DFT results

[M11-L] CaRhO6Br (P312), +2.4% biaxial strain in the (0001) plane: calculated bandgap energy = 1.57 eV
[vdW-DF3-opt1] Ti₂Co₂Al (Immm): N(E) within ~0.2 eV of EF = 0.692 states/eV per atom
[HSE06+D3(BJ)] C₂Br₆Se (P2₁/m), at p = 3 GPa: calculated direct band gap = 1.539 eV
[DFT (LDA)] Ca2BiI (P3m1): electron band mass = 0.60 m_e
[LDA+U] TiAgF₆ (P1̄): magnetic moment per atom = 0.12 μB/atom
[optPBE-vdW] CuIrI₆ (C2/m): N(E) within ~0.2 eV of EF = 0.790 states/eV per atom
[DFT-r2SCAN] Ba₂Zn₇Al (P4̄m2): N(E) within ~0.2 eV of EF = 0.633 states/eV per atom
[DFT-r2SCAN] Hf₃Pt₂FeAl₃ (P6̄2m): volume = 16.8 Å^3/atom